First-principles data

PBEsol on HSE06 geometries predicts that Y_Al–Y_Al in alpha-Al2O3 (charge -1, spin 1/2, about C1 symmetry, nucleus: O with 3 Al at 1.79 to 1.97 Å and 1 Y at 2.11 Å, 3.25 Å from the atom with the most spin) (remark: the sign means little, as η is near 1) has a quadrupole coupling eQVzz/h of ¹⁷O of -2.89 MHz.
r²SCAN on HSE06 geometries gives Ge on Zr's site next to Mg on Zr's site in monoclinic ZrO2 [P21/c] (charge -1, spin 1/2, about C1 symmetry, nucleus: O with 3 Zr at 2.12 to 2.16 Å and 1 O at 2.14 Å, 2.14 Å from the atom with the most spin) (remark: this charge is never the stable one) a quadrupole coupling eQVzz/h of ¹⁷O of -5.39 MHz and a net spin on the atom (in its Voronoi cell) of 0.404 electrons.
r²SCAN on HSE06 geometries gives P_Si–H_i in zircon-type HfSiO4 (charge -1, spin 1/2, about C1 symmetry, nucleus: O with 1 Si at 1.63 Å and 2 Hf at 2.12 to 2.27 Å, 3.17 Å from the atom with the most spin) (remark: this charge is never the stable one; the sign means little, as η is near 1) a quadrupole coupling eQVzz/h of ¹⁷O of -2.57 MHz.
r²SCAN on HSE06 geometries predicts that Os on Ti's site in tetragonal SrTiO3 [I4/mcm] (charge +1, spin 3/2, about C1 symmetry, nucleus: O with 1 Os at 1.95 Å, 1 Ti at 1.98 Å and 2 Sr at 2.70 Å, 1.95 Å from the atom with the most spin, mean of 2 alike) (remark: some of the distortion may be the host's own) has a quadrupole coupling eQVzz/h of ¹⁷O of -3.71 MHz and a net spin on the atom (in its Voronoi cell) of 0.132 electrons.